Calculated properties

We ran DFT-r2SCAN on near-interfacial V_O in an amorphous SiO2/InGaZnO4 bilayer, both layers amorphous (interface 1, depth 4.2 Å into a-InGaZnO4, CN(Ga) = 1, CN(In) = 2) (remark: one site in one model; shallow levels aren't counted; a nearby site is lower; a lower state of another sort isn't counted; a lower structure may be missing) and found that its lowest-formation-energy charge state across the whole amorphous InGaZnO4 band gap is 2 e.